Calculated properties

Calculations on the (010) surface of MoPd2Ge3 (Pmc21) (9.3 Å film) with HSE06 yield an electron work function of 4.20 eV.
With vdW-DF3-opt2, we obtain for a (010) slab of ScNiP (Pnma, #62) (film thickness 3.7 Å) an electron work function of 3.80 eV.